Simulation summary

SmPt2Ge2 [P4/nmm, No. 129] | r2SCAN | heat of formation: -1.0 eV/atom
NaOsO2F2 [P21/c, No. 14] | r2SCAN | heat of formation: -2.0 eV/atom
Mg2CoNpO6 [R3, No. 146] | r2SCAN+U | heat of formation: -2.7 eV/atom
GaRh2O6 [P42/mnm] | r2SCAN | heat of formation: -1.2 eV/atom
Na2SnGeCl6 [R3, No. 146] | r2SCAN+rVV10 | heat of formation: -1.5 eV/atom
CuIr2Te4 [Fd-3m, No. 227] | r2SCAN | heat of formation: -0.3 eV/atom
Cs2RbTl3Cl6 [C2/m] | r2SCAN+rVV10 | heat of formation: -1.7 eV/atom
Ca10Bi4O3 [I4/mmm, No. 139] | r2SCAN+rVV10 | heat of formation: -1.8 eV/atom
MnAg5Au6 [Immm, No. 71] | r2SCAN | heat of formation: -0.1 eV/atom
Ba3CdIrO6 [R-3c, No. 167] | r2SCAN | heat of formation: -2.2 eV/atom
TaNb3V4O20 [Pm, No. 6] | r2SCAN | heat of formation: -2.7 eV/atom
Y3RhPt [P21/c, No. 14] | r2SCAN | heat of formation: -0.9 eV/atom